First-principles data

With r2SCAN, we obtain for an ordered alloy with As on 1 of 16 W sites in W [Im-3m] (neutral W15As cell of symmetry Pm-3m, in tension along [100], other stresses relaxed) (remark: not checked against measurements; earlier instabilities weren't tested) an ideal tensile strength (first peak of the true stress) of 25.6 GPa, an engineering tensile strain at the peak stress of 14.2 % and a change in the ideal tensile strength from the pure host's of -20.9 %. Calculations on an ordered substitutional alloy with Ca occupying 1/16 of the Ru sites in elemental ruthenium [P63/mmc, hexagonal] (neutral Ru15Ca cell of symmetry P-6m2, in tension along [0001], other stresses relaxed) with PBEsol (remark: not checked against measurements; earlier instabilities weren't tested; the pure host has one before its peak) yield an ideal tensile strength (first peak of the true stress) of 30.6 GPa, an engineering tensile strain at the peak stress of 17.5 % and a change in the ideal tensile strength from the pure host's of -35.7 %. With r2SCAN, we obtain for NbSi2 [P6222] (C40 structure, in tension along [0001], other stresses relaxed) (remark: this method missed its lab check; in r2SCAN an instability sets in before the peak) an ideal tensile strength (first peak of the true stress) of 36.8 GPa and a ratio of the ideal strength to the Young's modulus of 0.087. With RPBE, we obtain for ZrN [Fm-3m] (under a constant hydrostatic pressure of 8 GPa, in tension along [111], other stresses relaxed, stress and strain counted from the hydrostatic state) (remark: not checked against measurements; in r2SCAN an instability sets in before the peak) an ideal tensile strength (first peak of the true stress) of 93.3 GPa and an engineering tensile strain at the peak stress of 42.5 %. Calculations on lithium fluoride [Fm-3m, cubic] (in tension along [100], other stresses relaxed) with PBEsol (remark: the same calculation in r2SCAN missed its lab check; in r2SCAN an instability sets in before the peak) yield an ideal tensile strength (first peak of the true stress) of 6.47 GPa. With r2SCAN, we obtain for rhenium [P63/mmc, hexagonal] (in tension along [0001], other stresses relaxed) (remark: this method missed its lab check; in r2SCAN the structure is unstable, or nearly so, even before it's strained; earlier instabilities weren't tested) an ideal tensile strength (first peak of the true stress) of 57.8 GPa and a ratio of the ideal strength to the Young's modulus of 0.097. Calculations on elemental silicon [P63/mmc, hexagonal] (hexagonal-diamond structure, in tension along [0001], other stresses relaxed) with HSE06 on r2SCAN geometries (remark: the same calculation in r2SCAN missed its lab check) yield an ideal tensile strength (estimated at r2SCAN's peak strain) of 23.2 GPa. With HSE06 on r2SCAN geometries, we obtain for cadmium(II) selenide [P63mc, hexagonal] (wurtzite structure, in tension along [2-1-10], other stresses relaxed) (remark: the same calculation in r2SCAN missed its lab check) an ideal tensile strength (estimated at r2SCAN's peak strain) of 6.46 GPa. With RPBE, we obtain for a defect-free single crystal of body-centered cubic Mo (pulled normal to (431) at 0 K with the lateral lattice held and no shear, in its smallest cell, which allows no slip) (remark: not checked against measurements) an ideal tensile strength (the highest normal stress) of 40.0 GPa.